Q: What does rev-vdW-DF2 on r2SCAN+rVV10 geometries give for V/1T-PtSe$_2$ monolayer with one upper-face Se monovacancy (one V atom, no substrate) (remark: the same calculation in r2SCAN+rVV10 missed its lab check)?
A: The energy relative to the free atom (at the transition state for passing through) is -2.71 eV and the energy relative to an adatom on the pristine sheet (at the transition state for passing through) is 0.37 eV.

Task: estimate the HSE06 on r2SCAN geometries result for ZnO (P63mc) with B on 6.25% of the Zn sites (2.6×10²¹ cm⁻³) (periodic array of neutral dopants, at the undoped r2SCAN lattice, no spin-orbit coupling) (remark: not checked against measurements).
Answer: dopant scattering potential for electrons (rms matrix element times cell volume, between states 0.60 Å⁻¹ apart and 1.05 eV from the band edge) 92 eV Å³

Q: What does r²SCAN give for a pair made of carbon substituting for oxygen and germanium substituting for gallium in monoclinic gallium sesquioxide (charge -1, on the O site with 4 Ga at 1.87 to 2.07 Å and the Ga site with 4 O at 1.84 to 1.87 Å)?
A: The Bader charge of O (mean over 2 atoms 2.3 Å from the defect's centre) is -1.30 e, the Bader charge of O (one atom 2.4 Å from the defect's centre) is -1.31 e, the Bader charge of Ga (one atom 2.5 Å from the defect's centre) is 1.81 e, the Bader charge of Ga (mean over 2 atoms 2.6 Å from the defect's centre) is 1.84 e, the Bader charge of O (mean over 2 atoms 3.0 Å from the defect's centre) is -1.31 e and the Bader charge of O (mean over 2 atoms 3.1 Å from the defect's centre) is -1.30 e.

Task: estimate the r2SCAN ΔSCF on r2SCAN+rVV10 geometries result for an N atom (bonded to 2 C and Zr; one of 2 alike) of intact adsorbed ZrCp(NMe2)3 on (2×2)-O/Ru(0001) (0.25 ML, hcp hollow) (coverage 0.99 per nm²) (remark: not checked against measurements; the hole is probably overscreened in this small cell).
Answer: core-level N 1s binding-energy shift (relative to N bonded to 2 C and Zr in gaseous ZrCp(NMe2)3, after adding the adsorbate-free surface's work function) 0.25 eV and final-state (screening) part of the N 1s shift (relative to N bonded to 2 C and Zr in gaseous ZrCp(NMe2)3, after adding the adsorbate-free surface's work function) -1.49 eV